DFT results

## the gas-phase protolysis GeH4 + (CH3)3CNH2 → GeH3NHC(CH3)3 + H2
ωB97X-D3(BJ) results
d(Ge-H) for the reacting bond of reactant 1: 1.53 Å
MBO(Ge–H) for the reacting bond in the first reactant: 0.96
Ge partial charge in the first reactant (Hirshfeld scheme): 0.24 e
bond distance d(H–N) (reactant 2, reacting bond): 1.02 Å
Mayer bond index for the H-N bond that reacts in the second reactant: 0.99

## oxidative addition [Rh(Me-amd)(CO)] + GeH4 → [RhH(Me-amd)(GeH3)(CO)] in the gas phase, Me-amd: N,N'-dimethylacetamidinate
ωB97X-D3(BJ) results
Ge–H distance in the product (broken bond): 2.04 Å
Mayer bond order between the formerly bonded Ge and H atoms in the product: 0.23
Rh-Ge distance in the product (new bond): 2.37 Å
product Mayer bond order for the newly created Rh–Ge bond: 0.86
Rh-H distance in the product (new bond): 1.57 Å
product Mayer bond order for the newly created Rh–H bond: 0.74

## the transition state of the gas-phase protolysis GeH2(NH2)2 + NH3 → GeH(NH2)3 + H2, singlet path
ωB97X-D3(BJ) results
d(Ge–H) of the breaking bond: 2.07 Å
order of the breaking germanium-hydrogen bond from Mayer analysis: 0.39
d(H–N) of the breaking bond: 1.20 Å
order of the breaking hydrogen-nitrogen bond from Mayer analysis: 0.52
forming Ge–N bond length: 1.97 Å
Mayer bond order of the incipient Ge···N bond: 0.68